Computed values

Within PET-OMat-S (machine-learned potential), a (11-20)-oriented surface of BrCo₂P (P-6m2) (4.9 Å film) is found to have a surface energy of 0.52 J/m².
The (100) surface of Si3C2Ge (I-4m2) (6.5 Å film) was studied in r2SCAN meta-GGA, where its surface energy equals 1.39 J/m².